First-principles data

* AlWTaTi [P4mm, No. 99], (110) facet, 6.9 Å film: DFT (LDA) density of states within about 0.2 eV of the Fermi energy 1.049 states/eV per atom
* W3TaS4Se4 [Pm, No. 6]: HSE06+D3(BJ) density of states within about 0.4 eV of the Fermi energy 0.204 states/eV per atom
* Cr2YSrO8 [I-4m2, No. 119], neutral oxygen-site vacancy (site 2 of 2), 36-atom cell: DFT-PBEsol (remark: doubtful) highest spin magnetic moment among all atomic sites 1.555 Bohr magnetons
* Co2Mn3 [C2/m, No. 12]: DFT-PBEsol atomic volume 10 Å^3/atom